Computed values

* triclinic Na2Mn2As2O7(AsO4) (P1, triclinic), element: Na: r2SCAN+U E_hull after complete Na extraction 39 meV atom⁻¹
* AuNbI6 (R-3): r²SCAN net magnetic moment μ 0.00 μB per atom
* tetragonal OsV2O6 (P4_2/mnm, tetragonal): r2SCAN+U atomic volume 10.3 Å3/atom
* C15 Laves phase CeIr2, without spin polarization: PBE ΔEf -0.77 eV per atom
* monoclinic CuFe2O4 (P2_1/m, monoclinic): r²SCAN atomic volume 10.7 Å3/atom
* hexagonal HfRhSn (P-62c, hexagonal): PBE net magnetic moment μ 0.00 μB per atom
* monoclinic Lu2NiGa3 (Cm, monoclinic): r²SCAN net magnetic moment μ 0.00 μB per atom
* orthorhombic Cs2KOsO6 (Fmm2, orthorhombic): the learned potential PET-OMATPES relative energy ΔE of the lowest-energy competitor found (crystal = 0, both optimised only with a machine-learning force field) 1 meV atom⁻¹
* monoclinic Y2Cu2TeSe3 (Cm, monoclinic): HSE06 computed energy band gap 1.73 eV
* rhombohedral ZnHfTeO6 (R3, rhombohedral): r2SCANh computed lowest direct bandgap 4.68 eV, computed band-gap energy (incl. SOC) 4.64 eV, density 7.15 g/cm³, energy above the lowest-energy combination of other phases 78 meV atom⁻¹
* Ni2FeSbO6 (R3): r2SCAN+U density 6.19 g/cm³
* PbFeU6O16 (Fm-3m): r2SCAN+U+rVV10 ΔEf -3.23 eV per atom